Calculated properties

FePd (R-3m), (11-20) surface, 6.7 Å film by LDA → work function 4.5 eV